First-principles data

- monoclinic zirconium dioxide in P2_1/c, Al–vacancy complex (Al_Zr–v_O), charge +2, spin 1/2, on the O site with 3 Zr at a mean 2.09 Å, about C1 symmetry, nucleus: Zr with 7 O at 2.04 to 2.28 Å, 4.73 Å from the atom with the most spin: PBEsol on HSE06 geometries (remark: the isotropic part is numerically unsure by about 3 MHz; the isotropic part lacks core polarization) isotropic ⁹¹Zr hyperfine coupling a -3.68 MHz